{"compound": "a-HfO2 slab with 6.7 surface OH per nm²", "system": "reaction O-H* + RuCpEt(CO)2 → O-RuEt(CO)2* + CpH (RuCpEt(CO)2 = dicarbonyl(cyclopentadienyl)(ethyl)ruthenium), in-plane cell area 1.19 nm²", "method": "HSE06-D3(BJ)//r²SCAN+rVV10", "remark": "not checked against measurements; one patch of a glass that a learned potential made", "reaction energy (from the separated reactants to the adsorbed products) [eV]": -0.34, "reaction energy (from the separated reactants to the separated products) [eV]": 0.38, "reaction energy (from the separated reactants to the separated products, with the surface annealed) [eV]": 0.12, "desorption energy of the gaseous product [eV]": 0.72}
{"compound": "aqueous silicon oxynitride etch step in which water breaks the Si-O bond of the model cluster Si(NH2)2(OH)-OSiH3 with the help of H3PO4", "system": "extra explicit waters: 3, etchant: 1 M, mechanism: associative", "method": "LC-ωPBE-D3(BJ)/SMD//B3LYP-D4", "remark": "this method missed its lab check", "Gibbs energy of the reactant complex relative to the separated reactants (25 °C) [kJ/mol]": -6.2, "Gibbs energy of the first intermediate relative to the separated reactants (adduct, 25 °C) [kJ/mol]": -38.0, "Gibbs energy of the second transition state relative to the separated reactants (H transfer, 25 °C) [kJ/mol]": -21.4, "Gibbs energy of the second intermediate relative to the separated reactants (adduct, 25 °C) [kJ/mol]": -67.6, "Gibbs energy of the third transition state relative to the separated reactants (Si-O forms, 25 °C) [kJ/mol]": -32.4, "Gibbs energy of the third intermediate relative to the separated reactants (adduct, 25 °C) [kJ/mol]": -60.8}
{"compound": "Σ13 (320) twin boundary in B20 CoSi", "method": "PBEsol", "remark": "not checked against measurements", "grain boundary energy [J/m²]": 1.497}
{"compound": "amorphous In-Ga-O with In:Ga = 2:1", "system": "O atom (bonded to 2 In and 1 Ga; 1.58 Å from the defect) at interstitial H (charge +1; as a hydroxyl; nearest metals In at 2.4 Å, In at 2.6 Å, In at 2.7 Å, In at 2.7 Å and Ga at 2.9 Å)", "method": "HSE06 on r²SCAN geometries", "remark": "such values missed their lab check; a learned potential made the glass", "quadrupole coupling C_Q of ¹⁷O [MHz]": -2.91}
{"compound": "In-Ga-Zn oxide (amorphous, 5:1:3 metal atomic ratio)", "system": "Zn atom (bonded to 4 O; 3.24 Å from the defect) at an O vacancy (charge 0; the missing O was bonded to 1 Ga and 2 Zn; nearest metals Ga at 1.6 Å, Zn at 1.7 Å, Zn at 1.7 Å, Zn at 3.0 Å and Zn at 3.2 Å)", "method": "r2SCAN", "remark": "such values missed their lab check; a learned potential made the glass", "quadrupole coupling C_Q of ⁶⁷Zn [MHz]": 25.7, "field-gradient asymmetry η": 0.49}
{"compound": "amorphous Ga-Zn-O with Ga:Zn = 1:2", "system": "Zn atom (bonded to 5 O; 3.26 Å from the defect) at interstitial H (charge -1; as H on metal; nearest metals Zn at 1.6 Å, Zn at 1.8 Å, Ga at 2.8 Å, Ga at 2.9 Å and Ga at 3.1 Å)", "method": "r2SCAN", "remark": "not checked against measurements; a learned potential made the glass; usually not the lowest form at this charge; without the cell's charged background, about 0.2 eV higher per unit of positive charge; with the core hole its sign may differ", "initial-state Zn 1s binding-energy shift (relative to its element's mean in the defect-free film) [eV]": -0.05, "initial-state Zn 1s binding-energy shift (relative to the same atom without the defect) [eV]": -0.05}
{"compound": "wurtzite AlN with 33.3% Mg and 16.7% Ta on the cation sublattice", "system": "σ = 0, single SQS configuration, Al24Mg16Ta8N48", "method": "HSE06", "remark": "not checked against measurements", "lattice constant a [Å]": 3.280, "lattice constant c [Å]": 4.999}
{"compound": "gas-phase reaction TaCl4(OtBu) → TaCl4(OH) + Me2C=CH2", "method": "r²SCAN-D4//PBE0-D3(BJ)", "remark": "not checked against measurements", "reaction enthalpy at 298 K [kJ/mol]": 93.7}
{"compound": "one Mn atom on a free-standing pristine ZrS2 monolayer with the octahedral 1T structure", "method": "RPBE on r²SCAN+rVV10 geometries", "remark": "the same calculation in r2SCAN+rVV10 missed its lab check; may not be converged", "binding energy (at its deepest site, against the free atom, positive if bound) [eV]": 2.48, "energy relative to the free atom (at the transition state for passing through) [eV]": 0.04}
{"compound": "isolated system of one neutral neon atom and one neutral zinc atom", "system": "lowest electronic state found, interaction energy divided by the bare nuclear Coulomb repulsion", "method": "scalar-relativistic r²SCAN", "remark": "not checked against measurements", "screening function (0.45 Å apart)": 0.0841, "screening function (0.5 Å apart)": 0.0683, "screening function (0.6 Å apart)": 0.0468, "screening function (0.7 Å apart)": 0.0332, "screening function (0.8 Å apart)": 0.0238, "screening function (0.9 Å apart)": 0.0164}
{"compound": "adsorbed layer of CH on Al-terminated Al3Ti(110)", "system": "slab cell with a surface area of 1.4 nm²", "method": "r²SCAN+rVV10//rev-vdW-DF2", "remark": "not checked against measurements", "mean formation energy per adsorbate (0.7 per nm², against CH4(g) and H2(g)) [eV]": 1.39, "mean formation energy per adsorbate (2.1 per nm², against CH4(g) and H2(g)) [eV]": 1.40, "mean formation energy per adsorbate (4.3 per nm², against CH4(g) and H2(g)) [eV]": 1.45, "mean formation energy per adsorbate (6.4 per nm², against CH4(g) and H2(g)) [eV]": 1.50}
{"compound": "gas-phase DEA reaction YCl2I + e⁻ → YClI + Cl⁻", "method": "ωB97M-V//ωB97X-D3(BJ)", "remark": "not checked against measurements", "thermochemical threshold energy at 0 K [eV]": 1.78}
{"compound": "initially bare Si(100), with buckled dimers (p(2×2)), then modified (added HCl: 0.8 per nm²)", "system": "recoil ejection of SiCl from the surface, kick along the outward normal to the group SiCl as a whole, which has 3 Si-Si bonds to the surface and whose Si lies 1.94 Å below the highest atom, 1.18 nm² cell at 0 K", "method": "r2SCAN", "mean length of its Si-Si bonds to the surface (before the kick) [Å]": 2.38, "Si-Cl bond length within the group (before the kick) [Å]": 2.08, "total Bader charge of the group (before the kick) [e]": -0.16}
{"compound": "low-density amorphous InGaZnO4 (4.75 g/cm³)", "system": "O atom (bonded to 2 In and 1 Ga; 3.42 Å from the defect) at an O vacancy (charge 0; the missing O was bonded to 1 In, 2 Ga and 1 Zn; nearest metals Ga at 1.6 Å, In at 2.1 Å, Ga at 2.2 Å, Zn at 2.5 Å and Ga at 2.9 Å)", "method": "LAK on r²SCAN geometries", "remark": "such values missed their lab check; a learned potential made the glass", "quadrupole coupling C_Q of ¹⁷O [MHz]": 5.73}
{"compound": "orthorhombic OsB2", "system": "after r2SCAN structural relaxation, unit cell with a < c < b", "method": "LAK", "mean Fermi velocity [×10⁵ m/s]": 7.03}
{"compound": "cubic Ni", "space_group": "Fm-3m", "system": "Au impurity on the (111) surface, unreconstructed (557) slab with close-packed, square-faceted steps and 12.0 Å terraces, Au incorporated into the step edge on Ni lattice sites at 7.3 Å intervals", "method": "r²SCAN+rVV10 on rescaled PBEsol geometries", "magnetic moment of Au [μB]": 0.0}
{"compound": "gaseous tBu-dad⁻", "system": "doublet, anion of: 1,4-di-tert-butyl-1,4-diazabutadiene", "method": "ωB97X-D3(BJ)", "shortest C-H bond length [Å]": 1.101, "longest C-H bond length [Å]": 1.107, "shortest C-C bond length [Å]": 1.411, "longest C-C bond length [Å]": 1.543, "shortest C-N bond length [Å]": 1.332, "longest C-N bond length [Å]": 1.459}
{"compound": "amorphous Al2O3 with 7.2 OH per nm², carrying the product of MoCl5 → MoCl4* + Cl* (with one of the surface's O pulled off it and onto the Mo in the product's settled form, so that the unit has no bond to the surface)", "system": "reaction MoOCl4* + H2 → MoHOCl3* + HCl, in-plane cell area 1.11 nm²", "method": "optB88-vdW//r²SCAN+rVV10", "remark": "not checked against measurements; one patch of a glass that a learned potential made; the precursor's own reaction is doubtful; the slab has a lower form", "activation barrier (from the adsorbed state) [eV]": 1.01, "transition-state energy (relative to the separated reactants) [eV]": 0.93, "reaction energy (from the separated reactants to the adsorbed products) [eV]": 0.82, "reaction energy (from the separated reactants to the separated products) [eV]": 1.38, "desorption energy of the gaseous product [eV]": 0.57}
{"compound": "tetragonal LaRhAs", "space_group": "I4_1md", "system": "geometry optimized at the r²SCAN level", "method": "LAK", "product ρλ of resistivity and mean free path (constant mean free path, along a) [×10⁻¹⁶ Ω m²]": 18.9, "product ρλ of resistivity and mean free path (constant mean free path, along c) [×10⁻¹⁶ Ω m²]": 32.7, "product ρλ of resistivity and mean free path (constant mean free path, from the conductivity's mean over directions) [×10⁻¹⁶ Ω m²]": 22.0}
{"compound": "the aqueous oxidation of the Ge-Ge bond of GeH2(GeH3)-GeH3 (a cluster model of germanium) by H2SO5", "system": "3 further explicit waters, etchant at 1 mol/L, its parts already together, one-step oxidation", "method": "r²SCAN-D4/SMD//B3LYP-D4", "remark": "this method missed its lab check; the change with temperature is unreliable; B3LYP-D4 and ωB97M-V disagree, so the saddle may be misplaced; ωB97M-V's barriers for Ge and SiGe are far above those from measured etch rates", "log10 of the Eyring rate per bond in s⁻¹ (80 °C, 1 mol/L of preassociated etchant)": -1.2, "log10 of the Eyring rate per bond in s⁻¹ (130 °C, 1 mol/L of preassociated etchant)": -0.5}
{"compound": "ZrO2:K (Pca2₁, 6.25% cation-site substitution, 4.69% of O sites vacant for charge balance)", "system": "zero external stress, one Zr30K2O61 SQS supercell, one domain, index 1 for the long axis and 3 for the polar axis, pointing along P relative to fluorite", "method": "HSE06", "remark": "not checked against measurements; a more distorted form of the stress-free polar phase is lower", "elastic constant C44 [GPa]": 78, "elastic constant C55 [GPa]": 69, "elastic constant C66 [GPa]": 93}
{"compound": "isolated system of one neutral aluminum atom and one neutral niobium atom", "system": "lowest electronic state found, unrestricted calculation", "method": "scalar-relativistic r²SCAN", "expectation value of S² (1.1 Å apart)": 2.05, "expectation value of S² (1.2 Å apart)": 2.06, "expectation value of S² (1.3 Å apart)": 2.07, "expectation value of S² (1.4 Å apart)": 2.01, "expectation value of S² (1.5 Å apart)": 2.01, "expectation value of S² (1.6 Å apart)": 2.02}
{"compound": "amorphous In-Ga-Zn oxide (In:Ga:Zn = 2:1:2)", "system": "Ga atom (bonded to 4 O; 3.51 Å from the defect) at an O vacancy holding one H (charge -1; as H on metal; the missing O was bonded to 1 In, 1 Ga and 1 Zn; nearest metals Ga at 1.8 Å, Zn at 2.0 Å, In at 2.5 Å, Zn at 3.0 Å and Zn at 3.3 Å)", "method": "r2SCAN", "remark": "such values missed their lab check; a learned potential made the glass; it may ionize in a larger cell; metals trap two of the electrons, and in HSE06 such forms are almost never as stable as charge +1; includes a lasting rearrangement of the glass", "quadrupole coupling C_Q of ⁷¹Ga [MHz]": -7.6, "field-gradient asymmetry η": 0.65}
{"compound": "pseudomorphic Rh overlayer on Cu(100)", "method": "r²SCAN+rVV10", "remark": "this method missed its lab check on wetting", "energy per atom to add monolayer 3 from the unstrained bulk metal [eV]": 0.12}
{"compound": "beta-Si3N4", "system": "Sn incorporated on the Si sublattice (Sn_Si), charge -1, spin 1/2, about Cs symmetry, nucleus: N with 2 Si at 1.68 Å and 1 Sn at 2.03 Å, 2.03 Å from the atom with the most spin", "method": "HSE06", "remark": "this charge is never the stable one", "isotropic ¹⁴N hyperfine coupling a [MHz]": 55.5, "axial ¹⁴N hyperfine coupling b (A∥ = a + 2b) [MHz]": 8.52, "quadrupole coupling eQVzz/h of ¹⁴N [MHz]": -1.80, "field-gradient asymmetry η": 0.39, "net spin on the atom (in its Voronoi cell) [electrons]": 0.164, "net s spin on the atom (in its PAW sphere) [electrons]": 0.019}
{"compound": "H2S adsorbed on bare rutile TiO2(110)", "system": "coverage 0.87 per nm², intact", "method": "r²SCAN+rVV10", "deformation energy of the surface [eV]": 0.14, "deformation energy of the adsorbate [eV]": 0.01, "interaction energy of the deformed adsorbate and surface [eV]": -0.97, "nonlocal dispersion term of the adsorption energy [eV]": -0.20, "zero-point energy change on adsorption [eV]": 0.08, "highest harmonic wavenumber of the adsorbate [cm-1]": 2686}
{"compound": "interstitial H in amorphous In-Ga oxide (In:Ga = 3:1)", "system": "mean over sites", "method": "HSE06 (relaxed in HSE06)", "remark": "a learned potential made the glass; probably too shallow; leaves out levels buried in the valence band, so may be too shallow; some of its traps are shallow in r2SCAN, and may ionise in a larger cell", "filled Kohn-Sham level of H relative to the conduction band minimum (charge -1) [eV]": -1.76}
{"compound": "reaction PtSi(s) + Pt(CH2CHCH2)2(g) → Pt2Si(s) + 7/2 C(s) + 5/2 CH4(g)", "method": "r²SCAN+rVV10//rev-vdW-DF2", "remark": "this method missed its lab check, putting depositions too far uphill", "electronic reaction energy [eV]": -5.20, "reaction free energy with each gas at 1 bar (200 °C) [eV]": -5.99, "reaction free energy with each gas at 1 bar (300 °C) [eV]": -6.15, "reaction free energy with each gas at 1 bar (400 °C) [eV]": -6.29}
{"compound": "perovskite SrTiO3 with 1 Sc for Ti and 1 Nb for Ti in 4 formula units", "system": "lowest arrangement found, stress-free, space group P1, pseudocubic axes a ≤ b ≤ c", "method": "LDA", "remark": "not checked against measurements; functionals disagree on how polar it is; the cell is polar, so this may be a frozen ferroelectric's response; omits the quantum motion that keeps real SrTiO3 non-polar; includes local shifts around the defects", "ionic polarization from formal charges [μC/cm²]": 3.6}
{"compound": "SiCl3OC(CH3)(CHC(CH3)(O))* → acac* + SiCl3* on the Si-terminated PtSi(011) surface (b < a < c)", "system": "acac: acetylacetonate", "method": "harmonic transition-state theory on optB88-vdW//rev-vdW-DF2", "remark": "the same calculation in rev-vdW-DF2 missed its lab check on barriers; only an estimate, as no saddle converged", "log10 of the backward rate constant in s⁻¹ (300 °C, per site at unit coverages)": -0.5, "log10 of the reaction probability per collision from the gas (300 °C)": 0.0}
{"compound": "4H-SiC", "system": "F-O pair (F_C–O_i), 4H polytype, charge 0, spin 1/2, on the quasi-cubic site of C, about Cs symmetry, nucleus: Si with 4 C at 1.87 to 1.90 Å, 3.06 Å from the atom with the most spin", "method": "HSE06", "remark": "probably depends on the cell's size", "net spin on the atom (in its Voronoi cell) [electrons]": 0.026, "net s spin on the atom (in its PAW sphere) [electrons]": 0.003, "net p spin on the atom (in its PAW sphere) [electrons]": 0.005, "net d spin on the atom (in its PAW sphere) [electrons]": 0.003}
{"compound": "the gas-phase silylation Nb((CH3)3CN)(N(CH3)2)3 + Si2H6 → Nb((CH3)3CN)(N(CH3)2)2(SiH3) + SiH3N(CH3)2", "method": "transition-state theory with Eckart tunneling on ωB97M-V//ωB97X-D3(BJ)", "remark": "not checked against measurements", "log10 of the rate constant in cm³ molecule⁻¹ s⁻¹ (100 °C, high-pressure limit)": -23.5, "log10 of the rate constant in cm³ molecule⁻¹ s⁻¹ (200 °C, high-pressure limit)": -21.9, "log10 of the rate constant in cm³ molecule⁻¹ s⁻¹ (300 °C, high-pressure limit)": -20.9, "log10 of the rate constant in cm³ molecule⁻¹ s⁻¹ (400 °C, high-pressure limit)": -20.1}